Computed values

Formula & Space group & System & Method & Remark & Result \\
\hline
InGa2Sb3 & Cc & Ga on In's site, in the growth that favours it most & r2SCAN+rVV10 with HSE06 band edges & - & formation energy with Fermi level in mid gap 0.02 eV \\
Bi$_{4}$O$_{11}$V$_{2}$ & P$\bar{1}$ & vanadium-site vacancy (v$_{V}$) & r2SCAN with HSE06 band edges & - & transition level above valence band (+1/0) 0.81 eV; transition level below conduction band (+1/0) 2.49 eV; transition level above valence band (0/-1) 1.32 eV; transition level below conduction band (0/-1) 1.98 eV; transition level above valence band (-1/-2) 1.39 eV; transition level below conduction band (-1/-2) 1.92 eV \\
AgCuGeHgTe$_{4}$ & I$\bar{4}$ & (101) face, terminated by half a layer of Te, with Ag beneath & r2SCAN+rVV10 & - & work function 5.2 eV \\
rhombohedral dibismuth triselenide & - & Se interstitial (Se$_{i}$) & r2SCAN+rVV10 with HSE06 band edges & - & transition level above valence band (+2/0) 0.20 eV; transition level below conduction band (+2/0) 0.62 eV \\
Cu$_{3}$S$_{8}$Ta$_{2}$Tl$_{3}$ & C2 & Ta on the Cu site (Ta$_{Cu}$), 4c site (0.13, 0.25, 0.68), most favorable growth conditions for this defect & r2SCAN+rVV10 with HSE06 band edges & - & formation energy with Fermi level at valence band top (charge +3) 1.08 eV; formation energy with Fermi level at valence band top (charge +2) 1.09 eV; formation energy with Fermi level at valence band top (charge +1) 1.81 eV; formation energy with Fermi level at valence band top (charge 0) 3.25 eV; formation energy with Fermi level at valence band top (charge -1) 5.60 eV; formation energy with Fermi level at valence band top (charge -2) 8.27 eV \\
chekhovichite (Bi$_{2}$O$_{11}$Te$_{4}$) & - & Bi-site vacancy (V$_{Bi}$), 4e site at (0.14, 0.12, 0.08), most favorable growth conditions for the defect & r2SCAN with HSE06 band edges & - & formation energy with Fermi level at valence band top (charge +3) 1.94 eV; formation energy with Fermi level at valence band top (charge +2) 1.57 eV; formation energy with Fermi level at valence band top (charge +1) 2.44 eV; formation energy with Fermi level at valence band top (charge 0) 3.88 eV; formation energy with Fermi level at valence band top (charge -1) 4.81 eV; formation energy with Fermi level at valence band top (charge -2) 6.62 eV \\
Zr5Sn3Si & P63/mcm & (10-11) surface, ending in Zr2Si over Sn and, on the other side, ending in Sn over Zr & r2SCAN & - & mean surface energy 1.74 J/m²; mean tensile surface stress averaged over directions 1.4 N/m \\
Ag2BiSbSe4 & Imma & Ag vacancy, site 4a at 0 0 0 & r2SCAN with HSE06 band edges & - & transition level above valence band (0/-1) 0.00 eV; transition level below conduction band (0/-1) 0.66 eV \\
N$_{3}$WY & P2$_{1}$/m & - & r2SCAN with HSE06 band edges & - & n type limit below conduction band -0.54 eV \\
CrAu4 & I4/m & (101) surface, ending in Au over Au and Cr & r2SCAN & - & outer atoms move out from slab middle (Au) -0.14 Å \\
delafossite copper aluminum dioxide & R$\bar{3}$m & Al-site vacancy (V$_{Al}$), growth conditions giving the lowest defect formation energy & r2SCAN with HSE06 band edges & further charges may be stable & formation energy with Fermi level in mid gap 1.68 eV \\
Er2HfS5 & Pnma & interstitial Hf & r2SCAN with HSE06 band edges & further charges may be stable & zero phonon line (electron capture at charge +4) 1.13 eV; relaxation energy (electron capture at charge +4) 0.55 eV; emission peak if radiative (electron capture at charge +4) 0.58 eV; emission width at 300 K (electron capture at charge +4) 0.40 eV \\